| Formula | Space group | Case | Method | Theoretical VBM–CBM gap [eV] | observed |
|---|---|---|---|---|---|
| orthorhombic Cu2Au3(001) | #71 | slab thickness = 15.0 Å | PBEsol | 0.00 | - |
| Sr2ZrO4 | Pbam | (010) surface, 5.1 Å film | HSE06 | 3.78 | - |
| TiCu2 | P63/mmc | (10-10) surface, 8.3 Å film | HSE06 | 0.00 | - |
| tetragonal BiZnTi(001) | #139 | slab thickness = 13.7 Å | HSE06 | 0.00 | - |
| AcAt3 | P63/m | - | r2SCAN+SOC | 1.96 | - |
| orthorhombic NiS2 (nickel disulfide) | #58 | (100) face, slab thickness = 13.6 Å | r2SCAN | 0.00 | bulk NiS2 (Pa-3): band gap = 0.27 eV |
| orthorhombic ordered SrS0.25Te0.5Se0.25 | #65 | - | HSE06 | 2.69 | - |
| Mn4AlC2As | P-6m2 | (11-20) surface, 7.3 Å film | PBEsol+DMFT | 0.00 | - |
| monoclinic ordered Mg0.4Cd0.4Hg0.2S(010) | #8 | slab thickness = 8.2 Å | HISS | 3.43 | - |
| orthorhombic AlIn2As3(010) | #44 | slab thickness = 6.3 Å | HSE06@PBE | 1.10 | - |
| orthorhombic ordered CuGa0.5Al0.5S2 | #42 | - | r2SCAN | 1.32 | - |
| Al2Mo2Ti | - | thin (100)-oriented layer, approximately 10 Å thick, indexed in the ordered unit cell, with Pt on the outermost Al sites | optB88-vdW | 0.00 | - |
| IrGeSe | - | thin (001)-oriented layer, thickness ≈ 14 Å, indices referred to the ordered cell | HSE06 | 0.00 | - |
| orthorhombic Sn4RhLa2(110) | #38 | slab thickness = 8.1 Å | r2SCAN+rVV10 | 0.00 | - |
| Mg2Ta2O7 | P-1 | - | PBEsol | 3.87 | - |
| beta-thorium disilicide(10-11) | - | slab thickness = 10.7 Å | LDA | 0.00 | bulk ThSi2 (β, P6/mmm): band gap = 0 eV (a metal, no gap) |
| rutile molybdenum dioxide(101) | - | slab thickness = 5.2 Å | r2SCAN | 0.00 | - |
| Ru2Mo | - | thin (0001)-oriented layer, around 13 Å in thickness | PBEsol+SOC | 0.00 | - |
| monoclinic Co2TeO3Cl2 | #11 | - | r2SCAN+rVV10 | 1.45 | - |
| orthorhombic ordered In0.5Al0.5S(010) | #46 | slab thickness = 9.0 Å | HSE06 | 3.10 | - |
| tetragonal FeHf4Si | #124 | - | GAM | 0.00 | - |
| trigonal BiCoTlCl6 | #149 | - | PBEsol | 0.18 | - |
| monoclinic In2Cu2Sb(010) | #12 | slab thickness = 11.5 Å | LDA | 0.00 | - |
| V4Pd | Fmmm | (100) surface, 10.7 Å film | HSE06 | 0.00 | - |